We ran r2SCAN+D4 on gamma′-tetrairon mononitride and found that its ΔEf is -0.08 eV per atom. As measured, it has a formation enthalpy of -2.5 kcal/mol (298 K). When hexagonal Mo3Zn2O8 (P63mc, no. 186) is calculated with rev-vdW-DF2, the ΔEf is -1.95 eV per atom.